Computed values

* In₄Mg₅ [P6₃/mcm]: DFT (r2SCAN) CIE L* 95, CIE 1976 a* coordinate 0.00, b* (CIELAB color) 0.00, metric chroma C*ab 0.00
* Ga₈FeDy₂ [P4/mmm]: DFT (r2SCAN) net magnetisation without the 4f contribution 0.00 μB per formula unit
* Ba2PH [P21/c]: r2SCAN+rVV10 band gap pressure coefficient -25.2 meV/GPa, calculated change in band gap per unit volumetric strain 0.79 eV, calculated volume deformation potential of the minimum direct band gap 0.79 eV, K 31.3 GPa
* AlVTi [C2/m]: DFT (r2SCAN) distance between nearest vanadium atoms 2.56 Å, dNN(Ti–V) 2.65 Å, dNN(V–Al) 2.72 Å